Simulation summary

We ran rev-vdW-DF2 on the band of the rock of SiH2 bonded to C and Ge (mixed with the rock of CH3 bonded to Si; one mode per cell) at the reacting site after the step SiH3CH3(g) → SiH2CH3* + H* (at neighbouring atoms of two dimers in one row (bare Si and bare Ge)) on bare Si(001)-2×1 (supercell cross-section 2.4 nm²) (remark: not checked against measurements; the product may have lower forms) and found that its absolute IR intensity A per cell (E-field perpendicular to the surface) is 0.0 km/mol. We ran PBEsol on the band of the Si-O stretch of OH bonded to Si (mixed with the bend of OH bonded to Si; motion of the slab's own bonds; one mode per cell) at the reacting site after the step O-H* + SiCl4 → O-SiCl3* + HCl on amorphous SiO2 with 4.1 OH per nm² (1.5 nm² cell) (remark: not checked against measurements; one small patch, and a learned potential made the glass; the product may have lower forms) and found that its absolute IR intensity A per cell (E-field perpendicular to the surface) is 55 km/mol. We ran PBEsol on the band of the C-H stretch of CH3 bonded to N (the lower in wavenumber of 2 such; 2 modes per cell) at the reacting site after the step N-H* + SiMe2(NMe2)2 → N-SiMe2(NMe2)* + HNMe2 on β-Si3N4(0001) surface terminated with 6.0 NH2 and 6.0 NH per nm² (supercell cross-section 1.5 nm²) (remark: not checked against measurements; the product may have lower forms; rough, from few k-points) and found that its infrared band strength per cell, summed over the two in-plane axes is 71 km/mol. We ran r²SCAN+rVV10 on the band of the O-H stretch of OH bonded to two Al (the higher in wavenumber of 2 such; 3 modes per cell) at the reacting site before the step O-H* + SiMe2(NMe2)2 → O-SiMe2(NMe2)* + HNMe2 on hydroxylated α-Al2O3(0001), with 15.3 bridging OH per nm² (1.4 nm² cell) (remark: not checked against measurements) and found that its absolute IR intensity A per cell (E-field perpendicular to the surface) is 37 km/mol. We ran PBEsol on the band of the Hf-Cl stretch of Cl bonded to Hf (mixed with the skeletal bend at Hf bonded to three Cl and three O; skeletal bend at Hf bonded to Cl and six O; one mode per cell) at the reacting site before the step O-HfCl3* + H2O → O-HfCl2(OH)* + HCl (earlier: HfCl4 binds at O-H and loses Cl as HCl) on hydroxylated monoclinic HfO2(-111), with 2.3 terminal OH and 2.3 bridging OH per nm² (1.3 nm² cell) (remark: not checked against measurements; less sure, as it couples to atoms that were held) and found that its absolute IR intensity A per cell (E-field perpendicular to the surface) is 8.0 km/mol. When the band of the Si-H stretch of SiH bonded to three C (5 modes per cell) at the reacting site before the step Si-H* + MoO2Cl2 → Si-MoO2Cl* + HCl on H-terminated 4H-SiC(0001) (one H per surface Si atom) (supercell cross-section 1.0 nm²) is calculated with rev-vdW-DF2 (remark: not checked against measurements), the absolute IR intensity A per cell (E-field perpendicular to the surface) is 74 km/mol. We ran r²SCAN+rVV10 on the band of the bend of GeH bonded to two Ge (the lower in wavenumber of 2 such; one mode per cell) at the reacting site after the step GeH3* → GeH* + H2(g) (at two bonded surface atoms (Ge-GeH3 and Ge-H)) on Ge(110) slab with H atoms on the remaining surface sites (supercell cross-section 1.4 nm²) (remark: not checked against measurements; this method's intensities are noisy on Si and Ge, and weak ones by twofold or more; the product may have lower forms) and found that its absolute IR intensity A per cell (E-field perpendicular to the surface) is 0.0 km/mol.